Simulation summary

Crystal  System  Theory  Remark  Result
amorphous Al2O3 with 7.2 F atoms/nm²  surface Al atom (bonded to 2 F and 2 O; 1.0 Å below the surface's top heavy atom)  PBEsol ΔSCF on r2SCAN+rVV10 geometries  its lab check passed, but had no case like this; one small patch, and a learned potential made the glass; the surface is metastable, as it has a lower form  ΔEB(Al 2p3/2) relative to the substrate line 0.01 eV
RuAl(110) (clean surface)  Al atom (bonded to H and N, and to 2 Ru of the surface) of intact adsorbed AlH3(NMe3), adsorbate coverage of 1.00 per nm²  RPBE ΔSCF on r2SCAN+rVV10 geometries  not checked against measurements; partly dissociated, with a bond stretched by over 18%  core-level Al 2p3/2 binding-energy shift (relative to Al bonded to 3 H and N in gaseous AlH3(NMe3), after adding the adsorbate-free surface's work function) -1.06 eV
NiAl(110) (clean surface)  surface Al atom (bonded to 6 Ni and 4 Al, and to Co of the adsorbate; level with the adsorbate-free surface's top heavy atom) beside intact adsorbed CoCp(CO)2, adsorbate coverage of 1.08 per nm²  PBEsol ΔSCF on r2SCAN+rVV10 geometries  its lab check passed, but had no case like this  ΔEB(Al 2p3/2) relative to the substrate line -0.01 eV
AlN(10-10) (clean surface)  surface Al atom (bonded to 3 N, and to O of the adsorbate; 0.1 Å above the adsorbate-free surface's top heavy atom) beside reacted EtOH (split into C2H5O (on Al) and H (on N)), adsorbate coverage of 1.08 per nm²  PBEsol ΔSCF on r2SCAN+rVV10 geometries  its lab check passed, but had no case like this; other products may be lower  ΔEB(Al 2p3/2) relative to the substrate line 0.34 eV